First-principles data

monoclinic arsenic selenide (C2/m), zirconium substitutional on arsenic, 4i Wyckoff site, 6 Se neighbours, mean distance 2.68 Å | DD-RSH-CAM | dNN(Zr–Se) at q = +1: 2.61 Å | Zr off-site displacement, q = +1: 0.11 Å | dNN(Zr–Se) at q = -1: 2.58 Å | Zr off-site displacement, q = -1: 0.14 Å